r2SCAN+rVV10 gives the reaction AsH3(g) → AsH2* + H* (dissociative adsorption) at neighbouring atoms of two dimers in one row (bare Ge and bare Ge) on adsorbate-free Ge(001)-(2×1) (lateral cell area of 2.56 nm²) a As-Ge distance at the transition state (a bond that the reaction forms) of 2.46 Å, a H-Ge distance at the transition state (a bond that the reaction forms) of 1.88 Å, a As-H distance at the transition state (a bond that the reaction breaks) of 1.79 Å and a lower bound on the transition state's imaginary frequency of 790 cm-1.